| Compound | Functional | Remark | Result | measured |
|---|---|---|---|---|
| YLuO3/Sr0.5Pb0.5Zr0.5Ge0.5O3 interface, strained to YLuO3 (001) | a dielectric-dependent hybrid+SOC | this method failed a lab check: barrier for electrons | band offset CBM(Sr0.5Pb0.5Zr0.5Ge0.5O3) − CBM(YLuO3) -1.932 eV | - |
| sodium niobate/Sr0.5Pb0.5Hf0.5Ti0.5O3 interface, strained to SrTiO3 (001) | a dielectric-dependent hybrid+SOC | this method failed a lab check: barrier for electrons | band offset CBM(Sr0.5Pb0.5Hf0.5Ti0.5O3) − CBM(NaNbO3) 1.012 eV | - |
| potassium tantalate/Ba0.5Pb0.5Hf0.25Ti0.75O3 interface, strained to NdScO3 (001) | a dielectric-dependent hybrid+SOC | this method failed a lab check: barrier for electrons | band offset CBM(Ba0.5Pb0.5Hf0.25Ti0.75O3) − CBM(KTaO3) -0.272 eV | - |
| barium zirconate/SrxPb1−xHfO3 (x = 0.5) interface, strained to Sr0.5Pb0.5HfO3 (001) | a dielectric-dependent hybrid+SOC | this method failed a lab check: barrier for electrons | band offset CBM(Sr0.5Pb0.5HfO3) − CBM(BaZrO3) 0.119 eV | - |
| ZnSe/Zn0.8125Mg0.1875S0.125Se0.875 on GaAs(001) | HSE06+SOC | - | band offset CBM(Zn0.8125Mg0.1875S0.125Se0.875) − CBM(ZnSe) 0.033 eV; band offset VBM(ZnSe) − VBM(Zn0.8125Mg0.1875S0.125Se0.875) 0.209 eV; calculated energy gap of ZnSe 2.318 eV; calculated energy gap of Zn0.8125Mg0.1875S0.125Se0.875 2.561 eV | - |
| Al0.75Ga0.25As0.375P0.4375Sb0.1875/GaAs1−xPx (x = 0.375) interface, strained to GaAs (001) | HSE06+SOC | - | band offset CBM(GaAs0.625P0.375) − CBM(Al0.75Ga0.25As0.375P0.4375Sb0.1875) 0.128 eV; band offset VBM(Al0.75Ga0.25As0.375P0.4375Sb0.1875) − VBM(GaAs0.625P0.375) -0.153 eV; calculated energy gap of Al0.75Ga0.25As0.375P0.4375Sb0.1875 1.630 eV; calculated energy gap of GaAs0.625P0.375 1.605 eV | - |
| Si0.4375Ge0.53125Sn0.03125/Si0.6875Ge0.21875Sn0.09375 on Si0.5Ge0.5(001) | HSE06+SOC | - | band offset CBM(Si0.6875Ge0.21875Sn0.09375) − CBM(Si0.4375Ge0.53125Sn0.03125) -0.139 eV; band offset VBM(Si0.4375Ge0.53125Sn0.03125) − VBM(Si0.6875Ge0.21875Sn0.09375) 0.085 eV; calculated energy gap of Si0.4375Ge0.53125Sn0.03125 0.888 eV; calculated energy gap of Si0.6875Ge0.21875Sn0.09375 0.834 eV | - |
| Ge/GaAs on GaAs(110) | HSE06+SOC | this method failed a lab check: barrier for electrons | band offset CBM(GaAs) − CBM(Ge) 0.011 eV | the interface of GaAs with Ge: conduction band offset 0.15 eV (in size, p-Ge on N,P-GaAs, C-V intercept) |
| KTaxNb1−xO3 (x = 0.75)/Y0.5Bi0.5Al0.25Sc0.75O3 interface, strained to Y0.5Bi0.5Al0.25Sc0.75O3 (001) | a dielectric-dependent hybrid+SOC | this method failed a lab check: barrier for electrons | band offset CBM(Y0.5Bi0.5Al0.25Sc0.75O3) − CBM(KTa0.75Nb0.25O3) 1.702 eV | - |
| Ba0.5Pb0.5Sn0.75Ti0.25O3/BiScO3 on SrSnO3(001) | a dielectric-dependent hybrid+SOC | this method failed a lab check: barrier for electrons | band offset CBM(BiScO3) − CBM(Ba0.5Pb0.5Sn0.75Ti0.25O3) 0.018 eV | - |
| AlAs/AlAs0.3125P0.6875 on AlAs(110) | HSE06+SOC | - | band offset CBM(AlAs0.3125P0.6875) − CBM(AlAs) -0.213 eV; band offset VBM(AlAs) − VBM(AlAs0.3125P0.6875) 0.192 eV; calculated energy gap of AlAs 1.992 eV; calculated energy gap of AlAs0.3125P0.6875 1.971 eV | - |
| β-AlInxGa1−xO3 (x = 0.5)/β-(InxGa1−x)2O3 (x = 0.125) interface, strained to β-Ga2O3 (001) | a dielectric-dependent hybrid+SOC | - | band offset CBM(β-In0.25Ga1.75O3) − CBM(β-AlIn0.5Ga0.5O3) -0.285 eV; calculated energy gap of β-AlIn0.5Ga0.5O3 5.142 eV; calculated energy gap of β-In0.25Ga1.75O3 4.863 eV | - |
| In0.5625Al0.1875Ga0.25As/In0.5625Ga0.4375As0.9375Sb0.0625 interface, strained to AlAs0.4375Sb0.5625 (001) | HSE06+SOC | - | band offset CBM(In0.5625Ga0.4375As0.9375Sb0.0625) − CBM(In0.5625Al0.1875Ga0.25As) -0.191 eV; band offset VBM(In0.5625Al0.1875Ga0.25As) − VBM(In0.5625Ga0.4375As0.9375Sb0.0625) -0.138 eV; calculated energy gap of In0.5625Al0.1875Ga0.25As 0.793 eV; calculated energy gap of In0.5625Ga0.4375As0.9375Sb0.0625 0.464 eV | - |
| strontium stannate/KTaxSb1−xO3 (x = 0.75) interface, strained to SrSnO3 (001) | a dielectric-dependent hybrid+SOC | this method failed a lab check: barrier for electrons | band offset CBM(KTa0.75Sb0.25O3) − CBM(SrSnO3) -0.014 eV | - |
| Si1−xGex (x = 0.53125)/Si1−xGex (x = 0.1875) interface, strained to Si0.8125Ge0.1875 (110) | HSE06+SOC | - | band offset CBM(Si0.8125Ge0.1875) − CBM(Si0.46875Ge0.53125) -0.110 eV; band offset VBM(Si0.46875Ge0.53125) − VBM(Si0.8125Ge0.1875) 0.366 eV; calculated energy gap of Si0.46875Ge0.53125 0.798 eV; calculated energy gap of Si0.8125Ge0.1875 1.055 eV | - |
| GaAs0.0625P0.8125Sb0.125/AlxGa1−xP (x = 0.4375) interface, strained to In0.0625Ga0.9375P (001) | HSE06+SOC | - | band offset CBM(Al0.4375Ga0.5625P) − CBM(GaAs0.0625P0.8125Sb0.125) -0.175 eV; band offset VBM(GaAs0.0625P0.8125Sb0.125) − VBM(Al0.4375Ga0.5625P) 0.701 eV; calculated energy gap of GaAs0.0625P0.8125Sb0.125 1.680 eV; calculated energy gap of Al0.4375Ga0.5625P 2.205 eV | - |
| Si1−xGex (x = 0.25)/Si1−xGex (x = 0.5625) interface, strained to Si0.25Ge0.75 (110) | HSE06+SOC | - | band offset CBM(Si0.4375Ge0.5625) − CBM(Si0.75Ge0.25) 0.209 eV; band offset VBM(Si0.75Ge0.25) − VBM(Si0.4375Ge0.5625) -0.168 eV; calculated energy gap of Si0.75Ge0.25 0.917 eV; calculated energy gap of Si0.4375Ge0.5625 0.958 eV | - |
| gallium arsenide/ZnSe1−xTex (x = 0.1875) interface, strained to GaAs (110) | HSE06+SOC | this method failed a lab check: barrier for electrons | band offset CBM(ZnSe0.8125Te0.1875) − CBM(GaAs) 0.150 eV | - |
| Zn0.1875Cd0.1875Mg0.625S0.8125Se0.1875/Zn0.9375Mg0.0625S0.0625Se0.9375 interface, strained to GaAs (001) | HSE06+SOC | - | band offset CBM(Zn0.9375Mg0.0625S0.0625Se0.9375) − CBM(Zn0.1875Cd0.1875Mg0.625S0.8125Se0.1875) -0.104 eV; band offset VBM(Zn0.1875Cd0.1875Mg0.625S0.8125Se0.1875) − VBM(Zn0.9375Mg0.0625S0.0625Se0.9375) -0.910 eV; calculated energy gap of Zn0.1875Cd0.1875Mg0.625S0.8125Se0.1875 3.416 eV; calculated energy gap of Zn0.9375Mg0.0625S0.0625Se0.9375 2.402 eV | - |
| InxGa1−xSb (x = 0.5)/indium antimonide interface, strained to In0.8125Ga0.1875Sb (001) | HSE06+SOC | a layer has next to no gap | band offset CBM(InSb) − CBM(In0.5Ga0.5Sb) 0.065 eV; band offset VBM(In0.5Ga0.5Sb) − VBM(InSb) 0.033 eV; calculated energy gap of In0.5Ga0.5Sb 0.001 eV; calculated energy gap of InSb 0.100 eV | - |
| Si1−xGex (x = 0.5625)/Si1−xGex (x = 0.96875) interface, strained to Si (001) | HSE06+SOC | - | band offset CBM(Si0.03125Ge0.96875) − CBM(Si0.4375Ge0.5625) 0.178 eV; band offset VBM(Si0.4375Ge0.5625) − VBM(Si0.03125Ge0.96875) -0.429 eV; calculated energy gap of Si0.4375Ge0.5625 0.733 eV; calculated energy gap of Si0.03125Ge0.96875 0.483 eV | - |
| InxGa1−xAs (x = 0.5)/InxGa1−xP (x = 0.8125) interface, strained to InP (001) | HSE06+SOC | - | band offset CBM(In0.8125Ga0.1875P) − CBM(In0.5Ga0.5As) 0.348 eV; band offset VBM(In0.5Ga0.5As) − VBM(In0.8125Ga0.1875P) 0.368 eV; calculated energy gap of In0.5Ga0.5As 0.652 eV; calculated energy gap of In0.8125Ga0.1875P 1.368 eV | - |
| In0.125Al0.625Ga0.25N/InxGa1−xN (x = 0.25) interface, strained to GaN (0001) | HSE06+SOC | - | band offset CBM(In0.25Ga0.75N) − CBM(In0.125Al0.625Ga0.25N) -1.004 eV; calculated energy gap of In0.125Al0.625Ga0.25N 3.817 eV; calculated energy gap of In0.25Ga0.75N 2.295 eV | - |
| AlxGa1−xSb (x = 0.375)/indium arsenide interface, strained to InAs (001) | HSE06+SOC | - | band offset CBM(InAs) − CBM(Al0.375Ga0.625Sb) -1.224 eV; band offset VBM(Al0.375Ga0.625Sb) − VBM(InAs) 0.459 eV; calculated energy gap of Al0.375Ga0.625Sb 1.064 eV; calculated energy gap of InAs 0.300 eV | - |